First-principles data

We ran DD-r2SCAN on a Be substitutional (Be$_{Si}$) in diamond cubic Si (M$_{tot}$ = 0 μ_B at q = 0, M$_{tot}$ = 1 μ_B at q = -1) (remark: the spin is unsure; other motions may carry the capture; depends on the cell's size; such barriers missed their lab check, and real ones can be far lower) and found that its hole capture barrier from Marcus theory (initial charge state -1) is 0.20 eV. We ran HISS on interstitial N in InGaZnO4 (P2/m) (with its cations ordered, net spin 1 μB at charge +2 and 2 μB at charge +1, in a metastable form at charge +2) (remark: one charge is never the lowest (negative U); other motions may carry the capture; the carrier changes its orbital on the way; such barriers missed their lab check, and real ones can be far lower) and found that its non-radiative electron-capture barrier by Marcus theory, starting from charge state +2 is 0.16 eV. We ran HISS on an Ag dopant on a Si site (Ag$_{Si}$) in β-Si$_3$N$_4$ (M$_{tot}$ = 2 μ_B at q = -1, M$_{tot}$ = 1 μ_B at q = -2) (remark: such barriers missed their lab check, and real ones can be far lower) and found that its hole capture barrier from Marcus theory (initial charge state -2) is 0.95 eV. When an Au dopant on a Hf site (Au$_{Hf}$) in monoclinic HfO$_2$ (#14) (M$_{tot}$ = 1 μ_B at q = -4, M$_{tot}$ = 0 μ_B at q = -5) is calculated with DD-r2SCAN (remark: it has rearranged away from the named sites; one charge is never the lowest (negative U); an unsure charge correction; the host also self-traps holes; such barriers missed their lab check, and real ones can be far lower), the hole capture barrier from Marcus theory (initial charge state -5) is 2.10 eV.